First-principles data

Al2AuNi2 [P4/mbm, #127]
functional: DFT (r2SCAN)
3d orbital population per Ni atom (occupied states): 9.0
occupied Ni 3d band center relative to the Fermi level: -2.10 eV
5d orbital population per Au atom (occupied states): 9.6
occupied Au 5d band center relative to the Fermi level: -5.24 eV
3p orbital population per Al atom (occupied states): 2.5
occupied Al 3p band center relative to the Fermi level: -4.26 eV

Ca2YSnO [P4/mmm]
functional: DFT (r2SCAN)
2p orbital population per O atom (occupied states): 5.2
occupied O 2p band center relative to the Fermi level: -6.18 eV

tricalcium tellurate (Ca3TeO6) [R3, #146]
functional: DFT (r2SCAN)
5s orbital population per Te atom (occupied states): 0.7
mean energy of the filled tellurium 5s states measured from the valence band edge: -8.50 eV
5p orbital population per Te atom (occupied states): 1.2
mean energy of the filled tellurium 5p states measured from the valence band edge: -4.58 eV
2p orbital population per O atom (occupied states): 5.2
mean energy of the filled oxygen 2p states measured from the valence band edge: -1.64 eV

Pd2SbZr [P63/mmc, #194]
functional: DFT (r2SCAN)
5p orbital population per Sb atom (occupied states): 3.6
occupied Sb 5p band center relative to the Fermi level: -3.91 eV

MnS4ScZn [Imma, #74]
functional: DFT (r2SCAN)
3d orbital population per Zn atom (occupied states): 10
occupied Zn 3d band center relative to the Fermi level: -7.08 eV
3d orbital population per Mn atom (occupied states): 5.2
occupied Mn 3d band center relative to the Fermi level: -3.55 eV
3d orbital population per Sc atom (occupied states): 1.6
3p orbital population per S atom (occupied states): 4.9

Ga4In3MgSr2 [P-4m2, #115]
functional: DFT (r2SCAN)
4p orbital population per Ga atom (occupied states): 2.5
occupied Ga 4p band center relative to the Fermi level: -2.67 eV

MnPt9Sb2 [P4/mmm]
functional: DFT (r2SCAN)
5p orbital population per Sb atom (occupied states): 3.0
occupied Sb 5p band center relative to the Fermi level: -6.09 eV

AlLaNi [Pnma, #62]
functional: DFT (r2SCAN)
5d orbital population per La atom (occupied states): 2.4
occupied La 5d band center relative to the Fermi level: -2.31 eV
4f orbital population per La atom (occupied states): 0.2
occupied La 4f band center relative to the Fermi level: -1.64 eV
3d orbital population per Ni atom (occupied states): 8.9
occupied Ni 3d band center relative to the Fermi level: -1.98 eV